Calculated properties

Task: estimate the DFT (r2SCAN) result for Nb₄NiGa (P4/mcc).
Answer: volume 16.4 Å³/atom

Q: What does r²SCAN+rVV10 give for Li₃NbOCl₅ (Cmmm) (remark: without LO-TO splitting)?
A: The highest zone-center phonon is 414 cm-1.

Q: What does vdW-DF-cx give for Na₂InBr₃ (Immm)?
A: The density is 3.71 g/cm³ and the energy above competing phases is 38 meV/atom.

Q: What does DFT (r2SCAN) give for LiBeN (P2₁/c)?
A: The static dielectric constant is 8.9.

Task: estimate the DFT (r2SCAN) result for Lu₃NiGa₃Ge₂ (P6̄2m).
Answer: lowest plasma frequency of any direction 3.53 eV, highest plasma frequency of any direction 3.77 eV, root-mean-square Fermi velocity 4.78 10⁵ m/s, resistivity times mean free path 18.8 10⁻¹⁶ Ω m², resistivity times mean free path, along the best axis 18.2 10⁻¹⁶ Ω m² and resistivity times mean free path, along the worst axis 20.1 10⁻¹⁶ Ω m²

Q: What does r²SCAN+rVV10 give for KAs₂O₃I (R3m)?
A: The magnetic moment is 0.00 μB/atom.

Task: estimate the r²SCAN+rVV10 result for ZrTeS₂ (P2₁/m) (remark: without LO-TO splitting).
Answer: highest zone-center phonon 335 cm-1

Task: estimate the DFT-PBEsol result for Na₃AsS₄ (sodium thioarsenate) (Pmn2₁).
Answer: formation energy -0.74 eV/atom

Task: estimate the hybrid DFT (HSE06) result for (H₃O)GeCl₃ (R3).
Answer: theoretical band gap 4.92 eV

Q: What does r²SCAN, for the best-conducting or the mean polarisation give for Li2SrSi (Pmmn)?
A: The photon energy at which transitions between bands give an ε2 of 1 for the best-conducting or the mean polarisation is 0.80 eV.

Q: What does PBE with spin-orbit coupling, by independent particles and with the shift to HSE06's gap, at long wavelengths give for Pb₃MgNb₂O₉ (lead magnesium niobate) (Cmmm) (gap: HSE06, wavelength: 589, thickness: 500)?
A: The long-wave refractive index by independent particles with spin-orbit coupling is 2.62 and the long-wave birefringence by independent particles with spin-orbit coupling is 0.064.

Q: What does hybrid DFT (HSE06) give for scheelite-type yttrium arsenate (I4₁/a)?
A: The formation energy is -2.48 eV/atom.